Compound	Case	Theory	Remark	Result
amorphous oxide of In and Ga in the atomic ratio 1:2	O atom (bonded to 1 In and 2 Ga; 3.25 Å from the defect) at interstitial H (charge -1; as a hydroxyl; nearest metals In at 2.6 Å, In at 2.7 Å, Ga at 2.9 Å, Ga at 3.0 Å and Ga at 3.2 Å)	HSE06 on r²SCAN geometries	such values missed their lab check; a learned potential made the glass; metals trap two of the electrons, and in HSE06 such forms are almost never as stable as charge +1; includes a lasting rearrangement of the glass	NQCC C_Q for ¹⁷O 3.44 MHz
H-covered Si0.75Ge0.25(001)-2×1, coherently strained to Si (−1.0% in-plane strain)	reaction SiCl2(g) + H* → SiHCl2* (insertion in a surface bond) at a surface Si atom, 2.36 nm² cell	ωB97M-V//r²SCAN+rVV10	not checked against measurements; one random arrangement of the alloy	adsorption energy before reaction (negative if bound) -0.56 eV; reaction energy ΔE, separated reactants → product -1.79 eV
O-vacancy defect in a-In-Ga-Zn-O of metal composition In:Ga:Zn = 1:4:1 (atomic)	174-atom sample no. 4	HSE06 + transition-state theory with r²SCAN prefactors	a learned potential made the glass; not checked against measurements	base-10 logarithm of the defect diffusivity in cm²/s at 100 °C in the +2 charge state -15.0; base-10 logarithm of the defect diffusivity in cm²/s at 200 °C in the +2 charge state -12.0; base-10 logarithm of the defect diffusivity in cm²/s at 300 °C in the +2 charge state -10.1; base-10 logarithm of the defect diffusivity in cm²/s at 400 °C in the +2 charge state -8.8
amorphous oxide of Ga and Zn in the atomic ratio 1:2	Zn atom (neighbours O at 1.84, 1.85 and 1.94 Å; nearest metal Zn at 2.74 Å; 2.49 Å from the defect) at an O vacancy (charge +1; the missing O was bonded to 1 Ga and 2 Zn; nearest metals Zn at 1.7 Å, Ga at 1.9 Å, Zn at 2.5 Å, Zn at 3.4 Å and Zn at 3.4 Å)	r2SCAN	a learned potential made the glass; this form is never the stable one in HSE06	local s spin magnetization inside the PAW sphere -0.001 electrons; p spin population ρp inside the atom's PAW sphere 0.000 electrons; l = 2 spin population in the atom's PAW augmentation sphere 0.004 electrons